Computed values

Compound & Space group & Method & Total magnetic moment per atom [μ_B/atom] \\
\hline
K2IrAs2 & #38 & GGA-PBE & 0.0 \\